Calculated properties

| Compound | Symmetry | System | Method | Remark | Result |
|---|---|---|---|---|---|
| CoNi6Cu | P4/mmm | - | r2SCAN | - | magnetization M 0.72 Bohr magnetons per atom |
| Zn<sub>4</sub>Ta<sub>2</sub>O<sub>9</sub> | P-3c1, #165 | (10-10) plane strained biaxially by +3% | LDA | - | mean in-plane stress (negative in compression) 7.531 GPa |
| SnMgO2 | P4mm | - | PBE+D3(BJ) | - | m<sub>e</sub>* 0.51 m₀ |
| GeBi<sub>2</sub>Te<sub>4</sub> | - | 2D form, +2% uniaxial strain along the shortest lattice vector, other dimensions fixed | PBE0@PBE | doubtful | electron affinity 4.03 eV |
| Au<sub>5</sub>Ag<sub>6</sub>Sb<sub>3</sub> | P3m1, #156 | - | SevenNet-0 (machine-learned potential) | without LO-TO splitting | ω<sub>max</sub>(Γ) 150 cm-1 |
| Li<sub>2</sub>TaNbO<sub>6</sub> | R-3, #148 | (0001) plane strained biaxially by +3% | MACE-MPA-0 (machine-learned potential) | - | volume 11.4 Å³ per atom |
| hafnium titanate | Pmmm, #47 | uniaxially strained by -0.75% along [010] | PET-OMat-S (machine-learned potential) | - | E(ε) − E(0) 0.805 meV per atom; tension-positive uniaxial stress -2.925 GPa |
| 4H-germanium | - | - | PBEsol | - | lowest optical-branch frequency at the BZ center (negative for an imaginary mode) 42.67 cm-1 |
| GaAlP<sub>2</sub> | P-4m2, #115 | - | PBEsol | - | shear modulus (VRH average) 49.24 GPa; VRH-averaged elastic modulus E 124.0 GPa; C11 161.0 GPa; C12 33.41 GPa; C13 63.15 GPa |
| Ta2CrN3 | P-6m2 | at 4 GPa | LDA | - | density of states N(E) averaged over approximately E<sub>F</sub> ± 0.2 eV 0.453 states/eV per atom |
| Ge<sub>2</sub>OF<sub>5</sub> | C2/m, #12 | - | SevenNet-0 (machine-learned potential) | - | shear modulus (VRH average) 23.43 GPa; VRH-averaged elastic modulus E 62.65 GPa; ν<sub>VRH</sub> 0.337; longitudinal wave velocity of the polycrystalline aggregate 4.665 km/s; polycrystalline transverse sound velocity 2.312 km/s; Debye characteristic temperature from elastic data 336.2 K |
| HfSiN2 | P4/mmm | - | PBE | - | C13 110.2 GPa; C33 369.8 GPa; C44 23.70 GPa; ν<sub>VRH</sub> 0.351 |